Simulation summary

| Formula | Space group | Case | Theory | Remark | Result |
|---|---|---|---|---|---|
| one hydrogen atom introduced into the amorphous Ta50N32O18 structure | - | neglecting quantum-mechanical tunneling, mean for the set of cells | PBEsol + harmonic transition-state theory on rescaled r²SCAN geometries and vibrations | not checked against measurements; for H in metallic glasses such barriers are mostly above the measured ones; a learned potential made the glass; may be off by several orders of magnitude | lg(D/(m²·s⁻¹)) at 25 °C -25.3; lg(D/(m²·s⁻¹)) at 100 °C -21.5; lg(D/(m²·s⁻¹)) at 400 °C -14.7 |
| hexagonal Ru (ruthenium) | P6_3/mmc, hexagonal | fluorine diffusing interstitially, along the slowest direction, in the (001) plane | RPBE + harmonic transition-state theory on rescaled r²SCAN geometries and vibrations | not checked against measurements; most of the impurity would be trapped at vacancies, so a measured diffusivity would be lower; reaching this path from the most stable site may cost more | base-10 logarithm of the diffusivity D (m²/s) at 100 °C -17.4; base-10 logarithm of the diffusivity D (m²/s) at 400 °C -12.5; base-10 logarithm of the diffusivity D (m²/s) at 800 °C -10.2; effective activation energy of diffusivity, −kB d(ln D)/d(1/T), at 400 °C 0.81 eV; log10 of the diffusion pre-exponential factor D0 (m²/s) at 400 °C -6.4 |
| ScAl | Pm-3m | F migration by the interstitial mechanism | PBEsol + harmonic transition-state theory on rescaled r²SCAN geometries and vibrations | not checked against measurements | base-10 logarithm of the diffusivity D (m²/s) at 100 °C -21.2; base-10 logarithm of the diffusivity D (m²/s) at 400 °C -14.8; base-10 logarithm of the diffusivity D (m²/s) at 800 °C -11.9; effective activation energy of diffusivity, −kB d(ln D)/d(1/T), at 400 °C 1.06 eV; log10 of the diffusion pre-exponential factor D0 (m²/s) at 400 °C -6.9 |
| an extra B atom in amorphous Ta2N | - | mean over cells, no tunneling | r²SCAN + harmonic transition-state theory | not checked against measurements; an unconverged hop may be higher; for H in metallic glasses such barriers are mostly above the measured ones; a learned potential made the glass; may be off by several orders of magnitude | lg(D/(m²·s⁻¹)) at 25 °C -60.4; lg(D/(m²·s⁻¹)) at 100 °C -49.6; lg(D/(m²·s⁻¹)) at 400 °C -30.4 |
| hexagonal Ta2AlC | P6_3/mmc, hexagonal | hydrogen diffusing interstitially, along [001], the slowest diffusion direction, tunneling neglected | RPBE + harmonic transition-state theory on rescaled r²SCAN geometries and vibrations | not checked against measurements | base-10 logarithm of the diffusivity D (m²/s) at 100 °C -39.7; base-10 logarithm of the diffusivity D (m²/s) at 400 °C -24.2; base-10 logarithm of the diffusivity D (m²/s) at 800 °C -17.1; effective activation energy of diffusivity, −kB d(ln D)/d(1/T), at 400 °C 2.56 eV; log10 of the diffusion pre-exponential factor D0 (m²/s) at 400 °C -5.1 |
| hexagonal Zr (zirconium) | P6_3/mmc, hexagonal | oxygen diffusing interstitially, along the fastest diffusion direction, nearly isotropic | r²SCAN+rVV10 + harmonic transition-state theory on rescaled r²SCAN geometries and vibrations | the same calculation in r2SCAN missed its lab check on diffusivities | base-10 logarithm of the diffusivity D (m²/s) at 100 °C -34.4; base-10 logarithm of the diffusivity D (m²/s) at 400 °C -21.8; base-10 logarithm of the diffusivity D (m²/s) at 800 °C -15.9; effective activation energy of diffusivity, −kB d(ln D)/d(1/T), at 400 °C 2.09 eV; log10 of the diffusion pre-exponential factor D0 (m²/s) at 400 °C -6.1 |
| orthorhombic RhSi (rhodium silicide) | Pnma, orthorhombic | hydrogen diffusing interstitially, direction of lowest diffusivity, approximately isotropic, no quantum tunneling | r²SCAN + harmonic transition-state theory | not checked against measurements | base-10 logarithm of the diffusivity D (m²/s) at 100 °C -12.4; base-10 logarithm of the diffusivity D (m²/s) at 400 °C -9.6; base-10 logarithm of the diffusivity D (m²/s) at 800 °C -8.4; effective activation energy of diffusivity, −kB d(ln D)/d(1/T), at 400 °C 0.45 eV; log10 of the diffusion pre-exponential factor D0 (m²/s) at 400 °C -6.3 |
| cubic NiAl (nickel monoaluminide) | Pm-3m, cubic | chlorine diffusing interstitially | RPBE + harmonic transition-state theory on rescaled r²SCAN geometries and vibrations | not checked against measurements; the small cell strains the interstitial, raising its energy; the small cell strains the saddle, raising its energy; most of the impurity would be trapped at vacancies, so a measured diffusivity would be lower | base-10 logarithm of the diffusivity D (m²/s) at 100 °C -10.5; base-10 logarithm of the diffusivity D (m²/s) at 400 °C -8.9; base-10 logarithm of the diffusivity D (m²/s) at 800 °C -8.2; effective activation energy of diffusivity, −kB d(ln D)/d(1/T), at 400 °C 0.26 eV; log10 of the diffusion pre-exponential factor D0 (m²/s) at 400 °C -7.0 |
| Al3Sc | Pm-3m | N migration by the interstitial mechanism | r²SCAN + harmonic transition-state theory | not checked against measurements | base-10 logarithm of the diffusivity D (m²/s) at 100 °C -21.0; base-10 logarithm of the diffusivity D (m²/s) at 400 °C -14.5; base-10 logarithm of the diffusivity D (m²/s) at 800 °C -11.5; effective activation energy of diffusivity, −kB d(ln D)/d(1/T), at 400 °C 1.08 eV; log10 of the diffusion pre-exponential factor D0 (m²/s) at 400 °C -6.4 |
| tetragonal TiAl3 (titanium trialuminide) | I4/mmm, tetragonal | oxygen diffusing interstitially, direction of lowest diffusivity, approximately isotropic | PBEsol + harmonic transition-state theory on rescaled r²SCAN geometries and vibrations | not checked against measurements | base-10 logarithm of the diffusivity D (m²/s) at 100 °C -12.6; base-10 logarithm of the diffusivity D (m²/s) at 400 °C -9.7; base-10 logarithm of the diffusivity D (m²/s) at 800 °C -8.5; effective activation energy of diffusivity, −kB d(ln D)/d(1/T), at 400 °C 0.45 eV; log10 of the diffusion pre-exponential factor D0 (m²/s) at 400 °C -6.3 |
| Ni | Fm-3m | C migration by the interstitial mechanism, ferromagnetic | RPBE + harmonic transition-state theory | this method missed its lab check on diffusivities | base-10 logarithm of the diffusivity D (m²/s) at 100 °C -27.2; base-10 logarithm of the diffusivity D (m²/s) at 400 °C -17.5; base-10 logarithm of the diffusivity D (m²/s) at 800 °C -13.0; effective activation energy of diffusivity, −kB d(ln D)/d(1/T), at 400 °C 1.62 eV; log10 of the diffusion pre-exponential factor D0 (m²/s) at 400 °C -5.4 |
| hexagonal Os (osmium) | P6_3/mmc, hexagonal | oxygen diffusing interstitially, along the slowest direction, in the (001) plane | PBEsol + harmonic transition-state theory on rescaled r²SCAN geometries and vibrations | the same calculation in r2SCAN missed its lab check on diffusivities; most of the impurity would be trapped at vacancies, so a measured diffusivity would be lower; reaching this path from the most stable site may cost more | base-10 logarithm of the diffusivity D (m²/s) at 100 °C -35.4; base-10 logarithm of the diffusivity D (m²/s) at 400 °C -22.4; base-10 logarithm of the diffusivity D (m²/s) at 800 °C -16.3; effective activation energy of diffusivity, −kB d(ln D)/d(1/T), at 400 °C 2.17 eV; log10 of the diffusion pre-exponential factor D0 (m²/s) at 400 °C -6.1 |
| one hydrogen atom introduced into the amorphous TaN structure | - | neglecting quantum-mechanical tunneling, mean for the set of cells | PBEsol + harmonic transition-state theory on rescaled r²SCAN geometries and vibrations | not checked against measurements; for H in metallic glasses such barriers are mostly above the measured ones; a learned potential made the glass; may be off by several orders of magnitude | lg(D/(m²·s⁻¹)) at 25 °C -25.2; lg(D/(m²·s⁻¹)) at 100 °C -21.4; lg(D/(m²·s⁻¹)) at 400 °C -14.6 |
| cubic Ag (silver) | Fm-3m, cubic | hydrogen diffusing interstitially, quantum tunnelling not included | PBEsol + harmonic transition-state theory on rescaled r²SCAN geometries and vibrations | the same calculation in r2SCAN missed its lab check on activation energies | base-10 logarithm of the diffusivity D (m²/s) at 100 °C -10.7; base-10 logarithm of the diffusivity D (m²/s) at 400 °C -8.8; base-10 logarithm of the diffusivity D (m²/s) at 800 °C -8.0; effective activation energy of diffusivity, −kB d(ln D)/d(1/T), at 400 °C 0.29 eV; log10 of the diffusion pre-exponential factor D0 (m²/s) at 400 °C -6.6 |
| orthorhombic NiSi (nickel monosilicide) | Pnma, orthorhombic | chlorine diffusing interstitially, at rest Cl takes a site of Si and pushes that atom out, in the slowest direction, along [100] | RPBE + harmonic transition-state theory on rescaled r²SCAN geometries and vibrations | not checked against measurements; the small cell strains the interstitial, raising its energy; the small cell strains the saddle, raising its energy; one saddle of the network is mostly a move of host atoms, with an assumed prefactor; an unconverged hop may be higher; a lower path may have been missed; most of the impurity would be trapped at vacancies, so a measured diffusivity would be lower; reaching this path from the most stable site may cost more | base-10 logarithm of the diffusivity D (m²/s) at 100 °C -26.6; base-10 logarithm of the diffusivity D (m²/s) at 400 °C -17.9; base-10 logarithm of the diffusivity D (m²/s) at 800 °C -13.8; effective activation energy of diffusivity, −kB d(ln D)/d(1/T), at 400 °C 1.45 eV; log10 of the diffusion pre-exponential factor D0 (m²/s) at 400 °C -7.0 |
| cubic OsAl | Pm-3m, cubic | boron diffusing interstitially | r²SCAN + harmonic transition-state theory | not checked against measurements | base-10 logarithm of the diffusivity D (m²/s) at 100 °C -30.0; base-10 logarithm of the diffusivity D (m²/s) at 400 °C -19.1; base-10 logarithm of the diffusivity D (m²/s) at 800 °C -14.0; effective activation energy of diffusivity, −kB d(ln D)/d(1/T), at 400 °C 1.82 eV; log10 of the diffusion pre-exponential factor D0 (m²/s) at 400 °C -5.5 |